DFT results

| Compound | Symmetry | System | Functional | Formation energy from the elements [eV/atom] |
|---|---|---|---|---|
| LaAgTe2 | P-421m | - | r2SCAN+rVV10 | -1.15 |
| Tb2Ni2B2C2H | Pm | no spin | DFT (r2SCAN) | -0.51 |
| HfFeSb | F-43m | - | DFT (r2SCAN) | -0.33 |
| monoclinic Ba2YPaO6 | P21/c | - | DFT (r2SCAN) | -3.65 |